[r²SCAN+rVV10] amorphous SiO₂ with a surface OH density of 4.1 nm⁻², reaction O-H* + O-Nb(OEt)4* → (O)2Nb(OEt)3* + EtOH (later ligand exchange; following O-H* + Nb(OEt)5 → O-Nb(OEt)4* + EtOH; the grafted Nb is bonded to one O and one OH of the surface), in-plane supercell area of 1.45 nm² (remark: one patch of a glass that a learned potential made): TS bond length of the new H-O bond = 1.28 Å, TS bond length of the scissile O-H bond = 1.15 Å, TS bond length of the scissile Nb-O bond = 2.10 Å, lower limit of the transition-state imaginary vibrational frequency = 636 cm⁻¹
[r²SCAN+rVV10] β-Si₃N₄(0001) with 6.0 surface NH₂ and 6.0 surface NH species per square nanometre, reaction N-H* + VO(OiPr)3 → N-VO(OiPr)2* + iPrOH (first ligand exchange), A = 1.50 nm² per surface cell: d(H–O) at the TS (bond formed) = 1.21 Å, d(V–N) at the TS (bond formed) = 2.04 Å, d(N–H) at the TS (bond cleaved) = 1.27 Å, d(V–O) at the TS (bond cleaved) = 2.21 Å, lower limit of the transition-state imaginary frequency = 1025 cm⁻¹